DFT results

AgAuTeSe3 [P21/m] by r²SCAN+SOC (remark: The undoped crystal's own electrons and holes change the coefficient by 10 μV/K or more up to 10¹⁹ per cm³ at 300 K, up to 10²⁰ at 600 K and up to 10²⁰ at 900 K, and the second set's often at heavier doping and lower temperature too. Those values hang on the overlap, and on giving electrons and holes the same relaxation time. r2SCAN can close a real gap. HSE06 gives these bands a gap of 0.28 eV) -> S (undoped, highest-σ direction, 300 K) -74 uV/K, S (undoped, highest-σ direction, 600 K) -82 uV/K, S (undoped, highest-σ direction, 900 K) -92 uV/K, undoped Seebeck coefficient along the second-best conducting direction at 300 K 117 uV/K, undoped Seebeck coefficient along the second-best conducting direction at 600 K 104 uV/K, undoped Seebeck coefficient along the second-best conducting direction at 900 K 83 uV/K
TiRuIrGa [F$\bar{4}$3m] by HSE06+SOC -> undoped Seebeck coefficient at 300 K 288 uV/K, undoped Seebeck coefficient at 600 K 158 uV/K, undoped Seebeck coefficient at 900 K 133 uV/K